{"compound": "CoSi/AlSb(001) interface", "method": "r²SCAN with HSE06 band edges", "remark": "this method failed a lab check: a barrier's change between two contacts on one III–V crystal; this method failed a lab check: a barrier's change between two nitrides or other such compounds on Si or Ge", "n-type barrier height [eV]": 0.82, "p-type barrier height [eV]": 0.75}
{"compound": "Co₂MnGa(100)/BaZrO₃(100) contact", "method": "r²SCAN+rVV10 with HSE06 band edges", "remark": "this method failed a lab check: a barrier's change between two metals on one substrate", "n-type barrier height [eV]": 1.59, "p-type barrier height [eV]": 3.08}